DFT results

1. Na$_2$YO$_2$ (No. 164): r2SCAN+rVV10 net magnetization 0.00 μB per atom
2. ScBN2 (R-3m): hybrid DFT (HSE06) net magnetization 0.00 μB per atom
3. RbNaMo$_2$O$_4$ (No. 10): r2SCAN+U net magnetization 0.00 μB per atom
4. Ir$_5$Al$_3$ (No. 123): DFT (r2SCAN) net magnetization 0.00 μB per atom
5. RbCrTiV2O8 (P-1): r2SCAN+U net magnetization 0.38 μB per atom
6. V$_4$NiB$_4$ (No. 71): DFT (r2SCAN) (remark: the magnetic order is undecided) net magnetization 0.00 μB per atom
7. BaNd$_2$MnSeS$_4$ (No. 62): DFT (r2SCAN) (remark: 4f moments left out) net magnetization 0.00 μB per atom
8. Ca$_3$LaO$_4$ (No. 214): DFT (r2SCAN) net magnetization 0.00 μB per atom
9. NaCaLa$_2$Rh$_4$O$_{12}$ (No. 6): DFT (r2SCAN) net magnetization 0.15 μB per atom
10. LaRuB$_4$ (No. 55): DFT (r2SCAN) net magnetization 0.00 μB per atom
11. Zr$_3$Ti$_2$Pt$_3$ (No. 193): DFT (r2SCAN) net magnetization 0.00 μB per atom
12. Mg3SnBr3 (Pm-3m): DFT-PBEsol (remark: the magnetic order is undecided) net magnetization 0.03 μB per atom
13. Pd$_5$Zn$_2$In$_2$ (No. 164): DFT (r2SCAN) net magnetization 0.00 μB per atom
14. LiIn$_2$GeAs (No. 160): r2SCAN+rVV10 net magnetization 0.00 μB per atom
15. CuAmO$_2$ (No. 194): r2SCAN+U net magnetization 0.00 μB per atom
16. FrNb3O8 (R-3c): hybrid DFT (HSE06) net magnetization 0.00 μB per atom
17. Ca$_3$MgPd$_3$ (No. 63): DFT-PBEsol net magnetization 0.00 μB per atom
18. Ga4GeO4 (I-4): DFT (r2SCAN) net magnetization 0.00 μB per atom
19. YbFe$_3$NiSb$_{12}$ (No. 148): DFT (r2SCAN) (remark: the magnetic order is undecided) net magnetization 0.10 μB per atom
20. Pd$_2$P$_3$S (No. 15): r2SCAN+rVV10 net magnetization 0.00 μB per atom
21. La$_2$Be$_3$SiB$_4$O$_{14}$ (No. 1): DFT (r2SCAN) net magnetization 0.00 μB per atom
22. HfZrCu (P4/nmm): DFT (r2SCAN) net magnetization 0.00 μB per atom
23. AlRhO3 (R3m): hybrid DFT (HSE06) net magnetization 0.00 μB per atom
24. ThTc$_2$SiC (No. 63): DFT (r2SCAN) net magnetization 0.00 μB per atom